Simulation summary

Neutral interstitial P (P_{i}) in rhombohedral InP3 [No. 166] (32-atom cell) was studied in PBE, where its electronic density of states near the Fermi level (within about 0.4 eV) equals 0.126 states/eV per atom.